Computed values

Crystal, Symmetry, Case, Functional, Remark, Electron affinity (EA) [eV]
monoclinic ordered In0.75Ga0.25Te, "Pm, #6", "isolated sheet, 1L nanosheet", r²SCAN+D3(BJ), doubtful, 3.95